DFT results

[GLLB-SC] ordered Sc0.25Al0.75N in Pm, +3% biaxial strain in the (100) plane, other dimensions held: theoretical band gap = 5.3 eV
[DFT-r2SCAN] NbPt2 in P6/mmm, at 12 GPa: theoretical band gap = 0.0 eV
[HSEsol] tetragonal SiS2 in I-42d, -1.5% uniaxial strain along [001]: theoretical band gap = 4.1 eV
[DFT (LDA)] BeZn3S4 in P-43m, +1.6% uniaxial strain along [001], other dimensions held: theoretical band gap = 2.7 eV